DFT results

AgNaCs$_2$F$_6$ [Fm-3m] by DFT (LDA) -> shear modulus (VRH average) 17.73 GPa, E$_{VRH}$ 48.02 GPa, elastic stiffness coefficient c$_{11}$ 70.98 GPa, elastic stiffness coefficient c$_{12}$ 46.75 GPa, elastic stiffness coefficient c$_{44}$ 22.89 GPa, Hill-averaged Poisson ratio 0.354
ZnAl2SnO6 [R3] by HSE06+BSE -> reflectance R at λ = 589 nm 10.63 %, refractive index at 589 nm 1.967
TaW$_2$ZrSi$_4$ [C2/m] by PET-OMat-S (machine-learned potential) -> heat of formation -0.1 eV per atom
Sn$_2$CuO$_3$ [P4mm], -0.75% strain applied along the [110] axis by r²SCAN+D3(BJ) -> calculated energy gap 0.0 eV